Task: estimate the r²SCAN+rVV10 result for a BaTiO$_3$(001) thin-film capacitor (polar tetragonal P4mm phase) with Co-terminated CoAl(001) electrodes at zero bias (short circuit) (thickness 17 cation planes, terminated by TiO$_2$, CoAl in the CsCl structure strained to match the ferroelectric, abrupt junctions, single-domain state, plane 1 at the interface that P points away from) (remark: not checked against measurements).
Answer: plane-resolved DOS at E = E$_F$ in cation plane no. 1 0.17 per eV per cation, plane-resolved DOS at E = E$_F$ in cation plane no. 2 0.0085 per eV per cation, plane-resolved DOS at E = E$_F$ in cation plane no. 3 0.013 per eV per cation, plane-resolved DOS at E = E$_F$ in cation plane no. 4 0.00020 per eV per cation, plane-resolved DOS at E = E$_F$ in cation plane no. 5 0.0011 per eV per cation and plane-resolved DOS at E = E$_F$ in cation plane no. 6 1.5e-05 per eV per cation

Task: estimate the B3LYP-D4/C-PCM result for the first intermediate in the aqueous cleavage of the Ge-Si bond of Ge(SiH3)(OH)2-SiH3 (a cluster model of SiGe) by water (helped by F⁻) (3 further explicit waters, etchant at 1 mol/L, associative path; at this point: adduct).
Answer: internuclear distance of the scissile Ge–Si bond to the leaving group 2.401 Å

Task: estimate the r²SCAN-D4//ωB97X-D3(BJ) result for gaseous GeH2(CO) (name: carbonyldihydridogermanium) (remark: not checked against measurements).
Answer: IP_vert 9.12 eV, IP_ad 8.58 eV, adiabatic electron affinity E$_{ea}$ 0.75 eV and anion VDE 1.40 eV

Task: estimate the transition-state theory on optB88-vdW//r²SCAN+rVV10 result for tetrakis(dimethylamido)hafnium adsorbed on a full inhibitor layer of C6H6 (bound by C6H6 → C6H6*; 2.5 per nm²), less one molecule per cell, on bare Ru(0001) surface (A = 1.57 nm² per cell) (remark: not checked against measurements; the inhibitors move aside, over an unknown barrier; with estimated vibrations).
Answer: log10 of the first-order rate constant for molecular desorption in s⁻¹ at 150 °C 11.1